Calculated properties

crystal	system	method	remark	total electron ionization cross section at 100 eV [Å²]	total electron ionization cross section at 200 eV [Å²]	total electron ionization cross section at 500 eV [Å²]	total electron ionization cross section at 1000 eV [Å²]
gaseous AlCl2(OSiMe3)	name: dichloro(trimethylsiloxo)aluminium	binary-encounter-Bethe (BEB) theory on G0W0 levels//ωB97X-D3(BJ)	not checked against measurements	22.4	17.5	10.1	6.06
gaseous GaBr3(CO)	name: tribromo(carbonyl)gallium	binary-encounter-Bethe (BEB) theory on G0W0 levels//ωB97X-D3(BJ)	not checked against measurements	17.0	13.3	7.91	4.86
gaseous H2CN	name: methaniminyl radical	binary-encounter-Bethe (BEB) theory on G0W0 levels//ωB97X-D3(BJ)	not checked against measurements	4.21	3.44	2.06	1.26
gaseous AlMe2(OEt)	name: ethoxodimethylaluminium	binary-encounter-Bethe (BEB) theory on G0W0 levels//ωB97X-D3(BJ)	not checked against measurements	16.7	13.1	7.64	4.61
gaseous ZnMe(CF3)	name: methyl(trifluoromethyl)zinc	binary-encounter-Bethe (BEB) theory on G0W0 levels//ωB97X-D3(BJ)	not checked against measurements	11.1	10.0	6.69	4.32
gaseous SiCl3(hfac)	name: trichloro(hexafluoroacetylacetonato)silane	binary-encounter-Bethe (BEB) theory on G0W0 levels//ωB97X-D3(BJ)	not checked against measurements	28.9	24.8	15.5	9.64
gaseous ZrBr4	name: zirconium tetrabromide	binary-encounter-Bethe (BEB) theory on G0W0 levels//ωB97X-D3(BJ)	not checked against measurements	19.5	14.6	8.22	4.89
gaseous WF5(NEtMe)	name: (ethylmethylamido)pentafluorotungsten	binary-encounter-Bethe (BEB) theory on G0W0 levels//ωB97X-D3(BJ)	not checked against measurements	20.1	17.5	11.1	6.93
gaseous RhMeF2	name: difluoro(methyl)rhodium	binary-encounter-Bethe (BEB) theory on G0W0 levels//ωB97X-D3(BJ)	not checked against measurements	11.0	9.48	5.99	3.74
gaseous GaCl2(OCH2CF3)	name: dichloro(2,2,2-trifluoroethoxo)gallium	binary-encounter-Bethe (BEB) theory on G0W0 levels//ωB97X-D3(BJ)	not checked against measurements	17.3	14.9	9.50	6.00
gaseous GeBr4	name: germanium tetrabromide	binary-encounter-Bethe (BEB) theory on G0W0 levels//ωB97X-D3(BJ)	not checked against measurements	18.2	13.5	7.48	4.43
gaseous GaClI2	name: chlorodiiodogallium	binary-encounter-Bethe (BEB) theory on G0W0 levels//ωB97X-D3(BJ)	not checked against measurements	15.3	11.6	6.70	4.08
gaseous MoF5(SH)	name: pentafluoro(sulfanyl)molybdenum	binary-encounter-Bethe (BEB) theory on G0W0 levels//ωB97X-D3(BJ)	not checked against measurements	13.5	12.0	7.74	4.88